Computed values

[r2SCAN with HSE06 band edges] CaGe on InGaP2(001) (remark: this method failed its lab check): n-type SBH = 0.35 eV, p-type SBH = 1.39 eV
[r2SCAN+rVV10 with HSE06 band edges] NdGa2(10-11) on LaSeF(10-12) (remark: this method failed a lab check: a barrier's change between two metals on one substrate; 4f levels left out): n-type SBH = 0.12 eV, p-type SBH = 2.33 eV
[r2SCAN with hybrid band edges] amorphous B0.6Al0.4O1.5 on top of Si (remark: a learned potential made the glass; this method failed its lab check): ΔEc (B0.6Al0.4O1.5 relative to Si) = 2.439 eV, ΔEv (barrier for holes) = 5.264 eV
[r2SCAN+rVV10 with HSE06 band edges] Pm-3m MgAg(110) on I41/amd TiO2(101) (remark: this method failed a lab check: a barrier's change between two metals on one substrate): n-type SBH = 0.06 eV, p-type SBH = 3.53 eV
[r2SCAN+rVV10 with HSE06 band edges] Ru(10-11) on BaCu2O2(112) (remark: this method failed a lab check: a barrier's change between two metals on one substrate): n-type SBH = 0.93 eV, p-type SBH = 1.65 eV
[r2SCAN+rVV10 with HSE06 band edges] Ta2Se3(10-1) on cubic CdSe(110) (remark: this method failed a lab check: a barrier's change between two metals on one substrate): n-type SBH = 0.00 eV, p-type SBH = 1.39 eV
[r2SCAN+rVV10 with HSE06 band edges] P63/mmc Mg(0001) on C2/c CaAl4O7(11-1) (remark: this method failed a lab check: a barrier's change between two metals on one substrate): n-type SBH = 1.26 eV, p-type SBH = 4.62 eV
[r2SCAN+rVV10 with HSE06 band edges] single-layer GaS/TaN(100) (remark: the sheet didn't stay whole; this method failed a lab check: a barrier's change between two contacts, against spectra): n-type SBH = 0.717 eV, p-type SBH = 2.557 eV
[r2SCAN with HSE06 band edges] GaP(110) covered by Ga (remark: this method failed a lab check: a barrier's change between two contacts on one III–V crystal; this method failed a lab check: a barrier's change between two nitrides or other such compounds on Si or Ge): n-type SBH = 1.44 eV, p-type SBH = 0.80 eV
[r2SCAN with hybrid band edges] amorphous La0.8Ta0.2O1.7 on InGaAs2 (remark: a learned potential made the glass; this method failed its lab check): ΔEc (La0.8Ta0.2O1.7 relative to InGaAs2) = 2.931 eV, ΔEv (barrier for holes) = 2.033 eV
[r2SCAN with HSE06 band edges] CdTe(001) covered by AuCu3 (remark: this method failed its lab check): n-type SBH = 0.35 eV, p-type SBH = 0.89 eV
[r2SCAN+rVV10 with HSE06 band edges] PdCu3(111) on Cr2O3(0001) (remark: this method failed a lab check: a barrier's change between two metals on one substrate): n-type SBH = 1.94 eV, p-type SBH = 2.61 eV
[r2SCAN+rVV10 with HSE06 band edges] single-layer SnO/Ti(10-11) (remark: this method failed a lab check: a barrier's change between two contacts, against spectra): n-type SBH = 1.664 eV, p-type SBH = 2.324 eV
[r2SCAN+rVV10 with HSE06 band edges] Fe(110) on ZrOS(110) (remark: this method failed a lab check: a barrier's change between two metals on one substrate): n-type SBH = 0.83 eV, p-type SBH = 2.65 eV
[r2SCAN+rVV10 with HSE06 band edges] Pt(111) coating on CaTiO3(100): n-type SBH = 0.78 eV
[r2SCAN with HSE06 band edges] Si(111) covered by ZrSi, with segregated B (remark: this method failed its lab check): n-type SBH = 0.78 eV, p-type SBH = 0.34 eV
[r2SCAN+rVV10 with HSE06 band edges] Au(111) on NaCl(110) (rock salt structure): n-type SBH = 3.55 eV
[r2SCAN with HSE06 band edges] diamond(100) covered by ScSi (remark: this method failed its lab check): n-type SBH = 3.83 eV, p-type SBH = 1.47 eV
[r2SCAN with HSE06 band edges] Si(100) covered by PdSi, with segregated S (remark: this method failed its lab check): n-type SBH = 0.60 eV, p-type SBH = 0.52 eV
[r2SCAN with HSE06 band edges] CdS(000-1) covered by WIr3 (remark: this method failed its lab check): n-type SBH = 0.16 eV, p-type SBH = 2.01 eV
[r2SCAN+rVV10 with HSE06 band edges] Ni(001) coating on Zr-ended SrZrO3(101): n-type SBH = 2.27 eV
[r2SCAN with HSE06 band edges] Ge(100) covered by NiP (remark: this method failed its lab check): n-type SBH = 0.56 eV, p-type SBH = 0.09 eV
[r2SCAN with HSE06 band edges] Hf2Ni on Si(110) (remark: this method failed its lab check): n-type SBH = 0.51 eV, p-type SBH = 0.61 eV
[r2SCAN with HSE06 band edges] LaTe on β-Ga2O3(001) (remark: this method failed its lab check): n-type SBH = -0.07 eV, p-type SBH = 4.26 eV
[r2SCAN with HSE06 band edges] InP(110) covered by HfC (remark: this method failed a lab check: a barrier's change between two contacts on one III–V crystal; this method failed a lab check: a barrier's change between two nitrides or other such compounds on Si or Ge): n-type SBH = 0.21 eV, p-type SBH = 1.13 eV
[r2SCAN+rVV10 with HSE06 band edges] Ta(100) on NiSi3P4(100) (remark: this method failed a lab check: a barrier's change between two metals on one substrate): n-type SBH = 0.51 eV, p-type SBH = 0.41 eV
[r2SCAN+rVV10 with HSE06 band edges] FePt(101) on Y2SiO5(11-1) (remark: this method failed a lab check: a barrier's change between two metals on one substrate): n-type SBH = 2.83 eV, p-type SBH = 3.73 eV
[r2SCAN+rVV10 with HSE06 band edges] Pt2Te3(0001) on rhombohedral CuAlO2(01-12) (remark: this method failed a lab check: a barrier's change between two metals on one substrate): n-type SBH = 2.13 eV, p-type SBH = 1.37 eV
[r2SCAN+rVV10 with HSE06 band edges] MoC(11-20) on Ga7Te10(01-12) (remark: this method failed a lab check: a barrier's change between two metals on one substrate): n-type SBH = 0.76 eV, p-type SBH = 0.73 eV
[HSE06] interstitial H at the Pd(001)/GaAs(001) interface, 1.56×10¹⁴/cm² (remark: an idealized interface; the same calculation in r2SCAN failed its lab check on Si and Ge): electron Schottky barrier height = 0.79 eV, φB,p = 0.56 eV
[r2SCAN+rVV10 with HSE06 band edges] Ce(001) on KBr(110) (rock salt structure): n-type SBH = 1.00 eV
[r2SCAN] interface of CoSi2(111) on Si(111), type A (remark: an idealized interface; this method failed its lab check): electron Schottky barrier height = 0.26 eV, φB,p = 0.51 eV